r²SCAN+rVV10 on r²SCAN geometries gives cleavage fracture on a (111) plane decorated with P_Al substitutional defects in cubic Al (Fm-3m) (3.63 P atoms/nm² (1 per 4 primitive surface cells), charge-neutral supercell, cleaved between atomic layers 2.30 Å apart) (remark: not checked against measurements) a change in the rigid work of separation per P atom (from the pure crystal's) of -0.33 eV, a peak traction (in rigid separation, estimated at r2SCAN's peak opening) of 12.2 GPa and a relative change in the peak traction (from the pure crystal's, estimated at r2SCAN's peak opening) of -12.9 %.

RPBE on rescaled r²SCAN geometries predicts that cleavage fracture on a (111) plane decorated with P_Cu substitutional defects in cubic Cu (Fm-3m) (4.52 P atoms/nm² (1 per 4 primitive surface cells), charge-neutral supercell, cleaved between atomic layers 2.06 Å apart) (remark: not checked against measurements) has a change in the rigid work of separation per P atom (from the pure crystal's) of -0.72 eV, a peak traction (in rigid separation, estimated at r2SCAN's peak opening) of 14.5 GPa and a relative change in the peak traction (from the pure crystal's, estimated at r2SCAN's peak opening) of -16.3 %.